Within r2SCAN, Ir3Sn2Bi2 (P-3m1) is found to have a heat of formation of -0.07 eV/atom. CsHf4Zr2N7 (#166) was studied in r2SCAN, where its heat of formation equals -1.72 eV/atom. Within r2SCAN+rVV10, LaZn2AlSi (#44) is found to have a bulk modulus of 87 GPa. a (100)-oriented SrBe4O5 surface (#5) was studied in the study of adsorption in HSE06 (starting from r2SCAN's structures), where its HSE06 adsorption energy of F equals -2.32 eV. Ti4MoN5 (#139) was studied in r2SCAN, where its ρ equals 6.17 g cm⁻³, its ΔE vs. competing phases equals 72 meV per atom, its E_coh equals 6.42 eV/atom and its D(EF) equals 0.41 per eV per atom. Within r2SCAN+rVV10, a (100)-oriented Cs4Zn3As2S2 surface (#66) is found to have an ionisation energy I at the semilocal level of 1.71 eV and a semilocal EA of -0.18 eV. a (103)-oriented ordered AgGa0.75Al0.25Te2 surface (#81) was studied in r2SCAN+rVV10, where its surface energy γ equals 0.52 J/m^2. RbAgZrSeS2 (#63) was studied in r2SCAN, where its energy cost of the most favourable interchange of two atoms of different species equals 0.74 eV.